compound & space group & case & functional & remark & result & measured \\
\hline
ordered FeSn0.5Si0.5 & #187 & - & DFT-PBEsol & - & E_f -0.2 eV/atom & - \\
HfTaC2 (11-20) surface & #166 & 8.0 Å thin film & DFT-PBEsol & - & electron work function 3.8 eV & - \\
VNbSe4 & P2/m & sheet, 2 layers & vdW-DF-cx & doubtful: the k-mesh, or the interpolation on it, may be too coarse & average DOS within approximately ±0.2 eV of the Fermi level 0.531 states/eV per atom; spin polarisation of the electronic states near the Fermi level 6.12 % & - \\
ZrB2 & - & (11-20)-oriented slab, thickness ≈ 8 Å, Ti substituted for the outermost Zr & WC & - & theoretical VBM–CBM gap 0.0 eV & - \\
In4AsSb3 & Amm2 & - & DFT (LDA) & - & volume 32 Å^3/atom & - \\
Sn3HfO8 & Pmmm & - & DFT-PBEsol & - & unit-cell edge length a 3.202 Å; unit cell dimension b 6.761 Å; c 6.788 Å; mass density 7.487 g cm⁻³; avg. NN distance rNN 2.068 Å; average distance between Sn and its 6 nearest neighbours 2.070 Å & - \\
TiTaAl6 & C2/m & (010) surface, 7.6 Å film & DFT-PBEsol & - & average DOS within approximately ±0.2 eV of the Fermi level 0.636 states/eV per atom & - \\
ordered NbAs0.5P0.5 (010) surface & #8 & 6.8 Å thin film & DFT-PBE & - & γ_surf 2.3 J/m^2 & - \\
lonsdaleite (C) & P63/mmc & (10-11) surface, 6.8 Å film, hydrogen-capped & WC & - & theoretical minimum direct band gap 2.746 eV & bulk C (diamond, Fd-3m): smallest direct gap = 7.3 eV (298 K) \\
ordered In0.5Ga0.25Al0.25N & #156 & neutral In-on-Ga antisite (site 2 of 2), supercell size: 48 atoms, reference: pure elements & DFT-PBEsol & - & E_f 1.0 eV & - \\
CdZn2SSe2 (010) surface & #8 & 6.1 Å thin film & DFT (LDA) & - & CBM depth below vacuum 4.3 eV & - \\
InGaAsSb & R3m & Sn substituting for In, 1 in 7 & DFT-PBE & doubtful & ΔE_sub 0.3 eV & - \\